Computed values

* InGaZnO4 (P2/m), interstitial Br, with its cations ordered, in the lowest form on its migration path: HSE06 (remark: a rival form or path lies close; not checked against measurements) relaxation volume ΔV_rel of the +1 charge state, Fermi energy at the valence band edge 27.9 Å3, relaxation volume at charge +1, Fermi level at the bottom of the conduction band 31.6 Å3
* bond-switching model of amorphous SiO2 at normal density, one CO molecule, one cell, at the bottleneck, ring composition Si10O10, d(center–nearest atom, pristine glass) = 2.5 Å, contact d_min(O···O) = 2.68 Å: r2SCAN+rVV10 (remark: not checked against measurements; the glass is a bond-switching model) gas permeation barrier, taken as the maximum insertion energy along the easiest path through the glass with respect to the free gas 0.23 eV, migration barrier from the lowest-energy site to the highest saddle point on the most favorable path through the glass 0.56 eV, ZPE-corrected minus uncorrected permeation barrier 0.04 eV